Simulation summary

Sn₂B₂O₇ in C2/m by r2SCAN => bulk modulus B0 226 GPa